wurtzite ZnO (P63mc), Mg on Zn's site next to interstitial H, charge +1, atom: Mg with 4 O at 1.94 to 2.00 Å, part of the defect by r²SCAN ΔSCF (remark: such values missed their lab check, which had only other elements; the frozen core may make Mg's shifts 10 to 20% too large) => core-level Mg 2p binding-energy shift (relative to Mg on Zn's site at charge 0) 0.68 eV, initial-state part of the Mg 2p shift (relative to Mg on Zn's site at charge 0) 0.63 eV, final-state (screening) part of the Mg 2p shift (relative to Mg on Zn's site at charge 0) 0.05 eV
zinc blende AlN with Sr on 4.17% of the cation sites and Sn on 4.17% of the cation sites, stress-free, one quasi-random Al44Sr2Sn2N48 cell by LDA (remark: not checked against measurements) => lattice constant a 4.410 Å
a-InGaZnO (In:Ga:Zn = 4:2:3), O atom (bonded to 3 In and 1 Zn; 3.04 Å from the defect) at an O vacancy holding one H (charge -1; as H on metal; the missing O was bonded to 2 In and 1 Ga; nearest metals Ga at 1.7 Å, In at 2.1 Å, Zn at 2.7 Å, In at 3.4 Å and Zn at 3.5 Å) by LAK on r²SCAN geometries (remark: such values missed their lab check; a learned potential made the glass; it may ionize in a larger cell; metals trap two of the electrons, and in HSE06 such forms are almost never as stable as charge +1; includes a lasting rearrangement of the glass; the sign means little, as η is near 1) => quadrupole coupling C_Q of ¹⁷O -2.28 MHz
Ni_W in free-standing monolayer 2H-WSe2 by HSE06 => most stable charge with Fermi level in mid gap 0.00 e, highest stable charge 1 e, lowest stable charge -1 e
diamond cubic Si (Fd-3m), Sn on Si's site next to a vacancy of Si, charge +1, spin 1/2, about C2h symmetry, nucleus: Si with 4 Si at 2.36 to 2.39 Å, 3.92 Å from the atom with the most spin, mean of 2 alike by r²SCAN on HSE06 geometries (remark: sensitive to the k-mesh; the isotropic part lacks core polarization) => isotropic ²⁹Si hyperfine coupling a -10.5 MHz, axial ²⁹Si hyperfine coupling b (A∥ = a + 2b) -2.10 MHz
gas-phase dissociative electron attachment e⁻ + GeMe2(NMe2) → GeMe(NMe2) + CH3⁻ by ωB97M-V//ωB97X-D3(BJ) (remark: not checked against measurements) => thermochemical threshold energy at 0 K 1.38 eV
gas-phase dissociative ionization e⁻ + CH3C≡CH → C2H + CH3⁺ + 2 e⁻, parent molecule: propyne by CCSD(T)//ωB97X-D3(BJ) => thermochemical threshold energy at 0 K 15.19 eV
Al (Fm-3m), Ni on Al's site at the coherent twin boundary on (111) by RPBE on rescaled r²SCAN geometries (VASP) (remark: not checked against measurements) => segregation energy (on the site nearest the fault plane, negative if bound) 0.033 eV, segregation energy (on the lowest site near the fault, negative if bound) -0.020 eV
ferroelectric Pca2_1 Hf0.5Zr0.5O2(111) film sandwiched between Ru(0001) electrodes under short-circuit conditions, 6 cation planes thick, ordered alloy, hcp Ru strained to fit the film, abrupt single-domain model, polarization counted from cubic fluorite, with 1/2 H added for each outermost cation at its top interface, at the top electrode by RPBE on r²SCAN+rVV10 geometries (remark: the same calculation in r2SCAN+rVV10 missed its lab check; includes any change in the interface's bonding) => change in the electron barrier on polarization switching (pointing away from the electrode minus toward it) -0.04 eV
Mg–Mg pair (neutral atoms, isolated), lowest state found, E(AB) − E(A) − E(B) by scalar-relativistic ωB97M-V (remark: not checked against measurements) => interaction energy (0.35 Å apart) 972.5 eV, interaction energy (0.4 Å apart) 698.2 eV, interaction energy (0.45 Å apart) 521.2 eV, interaction energy (0.5 Å apart) 404.5 eV, interaction energy (0.6 Å apart) 267.7 eV, interaction energy (0.7 Å apart) 163.2 eV
alpha-Al2O3 (R-3c), C on Al's site next to Zn on Al's site, charge 0, C1 symmetry, local vibrational mode: the highest of 3 by r2SCAN (remark: its lab check passed, but had no case like this) => isotope shift of the harmonic wavenumber (¹³C in place of ¹²C at the defect's C) -42.7 cm-1, isotope shift of the harmonic wavenumber (¹⁸O in place of ¹⁶O at an O 1.27 Å from the defect's C) -14.8 cm-1
gas-phase ion-pair formation e⁻ + ZrCl3(NHtBu) → ZrCl3⁻ + NHtBu⁺ (rearranged) + e⁻ by r²SCAN-D4//ωB97X-D3(BJ) (remark: not checked against measurements; a ground state's spin is unsure) => thermochemical threshold energy at 0 K 7.76 eV
amorphous InZnO_x (In/Zn = 5/1), O atom (bonded to 4 In; 3.02 Å from the defect) at an O vacancy (charge +2; the missing O was bonded to 4 In and 1 Zn; nearest metals Zn at 2.2 Å, In at 2.5 Å, In at 2.6 Å, In at 2.7 Å and In at 2.8 Å) by LAK on r²SCAN geometries (remark: such values missed their lab check; a learned potential made the glass) => quadrupole coupling C_Q of ¹⁷O -1.91 MHz
the gas-phase dissociation HfCl4(NH3) → HfCl4 + NH3 by r²SCAN-D4//ωB97X-D3(BJ) (remark: not checked against measurements) => bond dissociation energy at 0 K 0.94 eV
reaction Ni(dmap)* → Ni(CH3N(CH3)CHCH(CH3)O)* + H* on Si-terminated NiSi2(111), dmap: 1-dimethylamino-2-propoxide by harmonic transition-state theory on rev-vdW-DF2 (remark: this method missed its lab check on barriers; the barrier may be too low, as DFT didn't follow the whole path) => log10 of the forward rate constant in s⁻¹ (200 °C) -4.6, log10 of the forward rate constant in s⁻¹ (300 °C) -1.4, log10 of the forward rate constant in s⁻¹ (400 °C) 0.9, log10 of the backward rate constant in s⁻¹ (300 °C, per site at unit coverages) 1.9
interstitial B at the metastable form of the coincidence interface of Al-terminated θ-CuAl2(001) with Ta-terminated WC-type TaN(0001), one solute per 1.08 nm² of interface, lattice-matched at 3:15 surface cells with a 15° twist, mismatch strain of 0.1% and -3.7% taken up by TaN by RPBE (remark: the same calculation in r2SCAN missed its lab check; an idealized interface, with no sites tried inside the TaN; the clean interface may be only metastable; the fracture surfaces are metastable; the conductor would break within itself first) => Rice-Wang change in the work of separation per solute atom (negative if embrittling) (solute on the TaN fracture surface) 0.19 eV
gas-phase reaction In(hfac) → In + hfac, hfac: hexafluoroacetylacetonato by a collision-limit estimate on ωB97M(2)//PBE0-D3(BJ) (remark: not checked against measurements; spin-orbit coupling is treated only roughly) => log10 of an upper bound on the high-pressure rate constant in s⁻¹ (200 °C) -28.6, log10 of an upper bound on the high-pressure rate constant in s⁻¹ (300 °C) -20.6, log10 of an upper bound on the high-pressure rate constant in s⁻¹ (400 °C) -14.9
4H-SiC (P6_3mc), Cr dopant on a Si site, 4H polytype, charge -2, spin 2, on the quasi-cubic site of Si, about C3v symmetry, nucleus: C with 4 Si at 1.86 to 1.90 Å, 4.78 Å from the atom with the most spin, mean of 6 alike by PBEsol on HSE06 geometries => isotropic ¹³C hyperfine coupling a 4.91 MHz, axial ¹³C hyperfine coupling b (A∥ = a + 2b) 0.39 MHz, net spin on the atom (in its Voronoi cell) 0.013 electrons
deprotonation of [Ru(NH3)(H2O)5]²⁺ in water to give [Ru(NH3)(OH)(H2O)4]⁺ and H⁺ by ωB97M-V/SMD//B3LYP-D4 with 12 explicit outer waters (remark: this method missed its lab check; the method's mean absolute error on like measurements is 1.6 log units) => pKa at 25 °C 8.9, standard Gibbs energy of reaction at 25 °C 50.7 kJ/mol
gas-phase ion-pair formation e⁻ + TiF4(thf) → TiF4⁻ + THF⁺ + e⁻, thf: tetrahydrofuran by r²SCAN-D4//ωB97X-D3(BJ) (remark: not checked against measurements) => thermochemical threshold energy at 0 K 8.50 eV
gas-phase reaction AlF(OH)2 → Al(OH)2 + F by a collision-limit estimate on PBE0-D3(BJ) (remark: not checked against measurements) => log10 of an upper bound on the high-pressure rate constant in s⁻¹ (200 °C) -52.3, log10 of an upper bound on the high-pressure rate constant in s⁻¹ (300 °C) -40.3, log10 of an upper bound on the high-pressure rate constant in s⁻¹ (400 °C) -31.8
OH-terminated m-HfO2(-111) (terminal OH: 2.3 nm⁻², bridging OH: 2.3 nm⁻²), Si atom (in C5H13O2Si; bonded to 2 O and C, and to 2 O of the surface) of the adsorbed product of the step O-H* + Si(nPr)(OMe)3 → O-Si(nPr)(OMe)2* + MeOH, at a coverage of 0.76/nm² by r²SCAN on r²SCAN+rVV10 geometries (remark: the product may have lower forms) => Bader charge of Si (ground state) 3.10 e, Bader charge of Si (with the core hole, counting its charge) 2.86 e, adsorbate's gain of Bader electrons with the core hole (which overstates the charge transfer) 0.42
wurtzite AlN doped with Y (8.33% of all cation sites), with the dopants restricted to alternating c-planes, relaxed lattice, Al44Y4N48 simulation cell by HSE06 on r²SCAN+rVV10 geometries (remark: this method missed its lab check) => calculated band gap (counting any defect levels) 4.96 eV
4-layer stack of GaS in AbbA BccB CaaC AbbA stacking, stacking written from the bottom layer up, anion sites capitalized by LDA (remark: not checked against measurements) => spacing between the facing atomic planes of layers 1 and 2 (from the bottom) 3.017 Å, spacing between the facing atomic planes of layers 2 and 3 (from the bottom) 3.013 Å, spacing between the facing atomic planes of layers 3 and 4 (from the bottom) 3.017 Å
gas-phase reaction Ta(OMe)5 + H2 → TaH(OMe)4 + MeOH by PBE0-D3(BJ) (remark: not checked against measurements; the saddle lies below the separated products) => activation enthalpy at 298 K (one step, from separated reactants) 99.1 kJ/mol, activation entropy at 298 K and 1 bar (one step, from separated reactants) -125 J/(mol K)
surface reaction MoO(OH)Br2* + H* ⟶ MoOBr2* + H2O* on the Mo(111) slab by harmonic transition-state theory on rev-vdW-DF2 (remark: this method missed its lab check on barriers; the barrier may be far too high, as the path may not begin at the reactant's lowest pose; only an estimate, as no saddle converged; further bonds break past the saddle) => log10 of the forward rate constant in s⁻¹ (200 °C, per site at unit coverages) 1.5, log10 of the forward rate constant in s⁻¹ (300 °C, per site at unit coverages) 3.7, log10 of the forward rate constant in s⁻¹ (400 °C, per site at unit coverages) 5.2, log10 of the backward rate constant in s⁻¹ (300 °C, per site at unit coverages) 10.5
H-covered AlN(000-1), reaction GaH(g) → GaH* (adsorption of a growth species), H on three top atoms in four, 1.00 nm² cell by HSE06-D3(BJ)//r²SCAN+rVV10 (remark: its k-points omit Γ, so the gap may be too wide) => calculated gap of the thin slab with its surface states (before adsorption) 4.05 eV, highest occupied level of the slab (before adsorption, relative to vacuum) -4.80 eV, lowest unoccupied level of the slab (before adsorption, relative to vacuum) -0.75 eV, calculated gap of the thin slab with its surface states (with the molecule adsorbed) 2.71 eV, highest occupied level of the slab (with the molecule adsorbed, relative to vacuum) -4.74 eV, lowest unoccupied level of the slab (with the molecule adsorbed, relative to vacuum) -2.02 eV
amorphous InGaO_x (In/Ga = 1/2), Ga atom (neighbours O at 1.82, 1.87, 1.90 and 1.90 Å; nearest metal Ga at 2.99 Å; 5.39 Å from the defect) at an O vacancy holding one H (charge 0; as H on metal; the missing O was bonded to 1 In and 3 Ga; nearest metals Ga at 2.1 Å, In at 2.1 Å, Ga at 2.3 Å, Ga at 2.4 Å and Ga at 3.3 Å) by HSE06 on r²SCAN geometries (remark: a learned potential made the glass; this form is never the stable one in HSE06) => net s spin on the atom (in its PAW sphere) 0.004 electrons, net p spin on the atom (in its PAW sphere) 0.005 electrons, net d spin on the atom (in its PAW sphere) 0.001 electrons
the gas-phase dissociative ionization e⁻ + CuCl(vtms) → Cu(vtms) + Cl⁺ + 2 e⁻, vtms: vinyltrimethylsilane by B2GP-PLYP-D3(BJ)//ωB97X-D3(BJ) (remark: not checked against measurements) => thermochemical threshold energy at 0 K 18.08 eV
Cl-passivated Si0.5Ge0.5(100)-2×1 surface with one Cl atom per dimer atom, band of the Ge-Cl stretch of Cl bonded to Ge (4 modes per cell), cell area 1.2 nm² by PBEsol (remark: one random arrangement of the alloy) => mean length of the stretching bonds 2.164 Å
surface reaction NH3* + I* ⟶ NH2* + HI* on the Cu(111) slab by rev-vdW-DF2 (remark: not checked against measurements) => reaction energy (each species adsorbed separately) 2.14 eV
dried non-crystalline SiO2 with strained, surface-exposed Si and an areal density of 1.4 free OH per nm², cell's unreacted O-H bonds (1, held in place) around the step O-H* + HfCl4 → O-HfCl3* + HCl, cell area 1.5 nm² by PBEsol Born charges (remark: not checked against measurements; one small patch, and a learned potential made the glass; the product may have lower forms; rough, from few k-points) => summed infrared intensity of their stretches (after the step, field normal to the surface) 0.0 km/mol